Computed values

compound	system	method	remark	NQCC C_Q for ¹⁷O [MHz]
non-crystalline InGaZnO4	O atom (bonded to 1 In, 1 Ga and 1 Zn; to 1 In and 2 Ga without the defect; 3.98 Å from the defect) at an O vacancy (charge +2; the missing O was bonded to 1 Ga and 2 Zn; nearest metals Zn at 2.2 Å, Ga at 2.5 Å, Zn at 2.8 Å, Ga at 3.1 Å and Ga at 3.5 Å)	HSE06 on r2SCAN geometries	such values missed their lab check; a learned potential made the glass	5.28